First-principles data

Compound; Symmetry; Theory; Remark; Result; lab value
Fe; Fm3̄m; PBE; -; magnetization M 1.05 μ_B/atom; Fe (cubic): saturation moment per atom = 2.22 μB (low temperature)
In₄AlP₄As; Cm; LDA; doubtful: it includes the strain energy of another functional's geometry; E_form -0.28 eV per atom; -